Simulation summary

According to DFT (r2SCAN), MoNiAs (P-62m) has a nearest neighbours (Ni–As) of 2.30 Å and a nearest neighbours (Mo–As) of 2.51 Å.
At the DFT (r2SCAN) level, MgSi (Cmcm) shows a field gradient Vzz (Mg) of -0.09 ×10²¹ V/m², a field gradient's asymmetry (Mg) of 0.15, a quadrupole coupling size (Mg) of 0.452 MHz, a highest NQR line (Mg) of 0.135 MHz, a field gradient Vzz (Si) of 0.76 ×10²¹ V/m² and a field gradient's asymmetry (Si) of 0.85.
According to r2SCAN+rVV10, DyUSe4 (C2/m) has a hole mass (at 5° from c) of 0.55 m_e, a hole mass (along b) of 1.8 m_e and a hole mass (at 5° from the normal to the bc plane) of 2.8 m_e.
According to DFT (r2SCAN), Sr3In2Ga3 (Cmcm) (remark: metallic, and in good metals electrons carry most of the heat) has a bulk over shear modulus of 1.38, a longitudinal sound speed of 3.91 km/s, a transverse sound speed of 2.38 km/s, a mean sound speed of 2.63 km/s, a Debye temperature of 259 K and a minimum lattice thermal conductivity of 0.53 W/(m K).
At the DFT (r2SCAN) level, KCoVSe3 (P21/m) shows a distance to the next valence band of its spin of 0.10 eV.
According to hybrid DFT (HSE06), CePrBr5 (P21/m) (remark: 4f levels left out) has a calculated band gap of 0.76 eV.
At the r2SCAN shifted to the HSE06 gap level, TlYBi2O6 (R3) shows a refractive index at long wavelengths of 2.28, an electronic permittivity of 5.18, a refractive index at 589 nm of 2.38, a birefringence at long wavelengths of 0.083, a birefringence at 589 nm of 0.108 and a Abbe number of 16.
According to DFT (r2SCAN), Li6OsO6 (R-3) has a distance to the next valence band of its spin of 0.01 eV.
According to r2SCAN+rVV10, C9H11NO3S (P21/m) has an electron mass (at 3° from a) of 5.6 m_e, an electron mass (along b) of 14 m_e and an electron mass (at 3° from the normal to the ab plane) of 14 m_e.
At the DFT (r2SCAN) level, SrLaIn6 (P4/mmm) shows an electrons per atom (filled shells, La 5d) of 2.5, a band centre from the Fermi level (filled shells, La 5d) of -2.11 eV, an electrons per atom (filled shells, La 4f) of 0.1, a band centre from the Fermi level (filled shells, La 4f) of -1.19 eV, an electrons per atom (filled shells, In 5s) of 1.3 and a band centre from the Fermi level (filled shells, In 5s) of -5.04 eV.
According to DFT (r2SCAN), LaY2MgAu4 (R-3m) has an energy of formation of -0.83 eV per atom.
According to r2SCAN+U, coffinite (uranium orthosilicate) has a distance to the next valence band of its spin of 0.15 eV.